Simulation summary

1. ordered NbWS3.5Se0.5 (P3m1): PBE+D3(BJ) (remark: doubtful: the average over energy may be far from the value at the Fermi level itself, and can even change the other way) density of states within about 0.4 eV of the Fermi level 0.361 states/eV per atom
2. ordered In0.5Ga0.5Sb (R3m): DFT-PBE (remark: doubtful) density of states within about 0.4 eV of the Fermi level 0.065 states/eV per atom
3. Zr2Ge2PCl (P4mm), Se substituting for P, 1 in 4: DFT-PBE (remark: doubtful) density of states within about 0.4 eV of the Fermi level 0.280 states/eV per atom
4. ordered Zr0.25Ti0.75Si2 (C222), neutral antisite Si on the Ti sublattice (site 2 of 2), supercell of 24 atoms: DFT-PBE density of states within about 0.4 eV of the Fermi level 0.427 states/eV per atom
5. Mg2SnPCl3 (P4/mmm): DFT-PBE density of states within about 0.4 eV of the Fermi level 0.116 states/eV per atom
6. thiospinel NiCo2S4: DFT-r2SCAN density of states within about 0.4 eV of the Fermi level 0.533 states/eV per atom
7. TiRuNiAl (P4mm): DFT-PBE density of states within about 0.4 eV of the Fermi level 0.461 states/eV per atom
8. WGe2SiO8 (Immm): DFT-PBEsol density of states within about 0.4 eV of the Fermi level 0.237 states/eV per atom
9. hP12-WB2 (P63/mmc), neutral vacant B site (site 1 of 3), supercell of 48 atoms: r2SCAN+rVV10 density of states within about 0.4 eV of the Fermi level 0.286 states/eV per atom
10. SnSi3C2Ge2 (R3m): DFT-PBEsol density of states within about 0.4 eV of the Fermi level 0.142 states/eV per atom
11. beta1-NiZn (P4/mmm), neutral Zn vacancy, 32-atom cell: r2SCAN+rVV10 density of states within about 0.4 eV of the Fermi level 0.382 states/eV per atom
12. V3Si (P42/mmc), (001) biaxial strain, ε_∥ = +1.5%: DFT (LDA) (remark: doubtful) density of states within about 0.4 eV of the Fermi level 1.101 states/eV per atom